DFT results

When Ir8Mg5CdSi2 (#38) is calculated with r²SCAN, the average distance d_avg from Mg to the 8 nearest atoms is 2.661 Å.